{"compound": "SrPr2Si2S8", "space_group": "Cc, #9", "method": "DFT (r2SCAN)", "remark": "4f moments left out", "net magnetic moment μ [μ_B/atom]": 0.00}
{"compound": "Y3VO6", "space_group": "Cmc21, #36", "method": "the RPA on the spins' coupling (on r2SCAN+U's orbitals)", "remark": "too small to rank the orders", "FM stabilisation energy in the random-phase approximation (RPA) [meV per magnetic atom]": 0.0}
{"compound": "SrCaPt8B2", "space_group": "P6/mmm, #191", "method": "DFT (r2SCAN)", "volume [A^3/atom]": 16.4}
{"compound": "ordered ZnSe0.2S0.8", "space_group": "P3m1, #156", "method": "HSE06, with r2SCAN's spin-orbit correction", "theoretical band gap Eg in the photovoltaic cell [eV]": 2.68}
{"compound": "ilmenite cadmium metastannate(0001)", "method": "DFT (r2SCAN)", "VBM depth below vacuum [eV]": 6.43}
{"compound": "TaCu3", "space_group": "Fm-3m", "method": "DFT (r2SCAN)", "volume [A^3/atom]": 13.0}
{"compound": "Ba2CuMn2F14", "space_group": "C2/c, #15", "method": "the RPA on the spins' coupling (on r2SCAN+U's orbitals)", "remark": "too small to rank the orders", "FM stabilisation energy in the random-phase approximation (RPA) [meV per magnetic atom]": -3}
{"compound": "ScF3", "space_group": "Pm-3m", "method": "diffusion Monte Carlo on cohesion (with LDA's fixed nodes, against r2SCAN)", "diffusion Monte Carlo correction to the cohesive energy [eV per atom]": 0.02}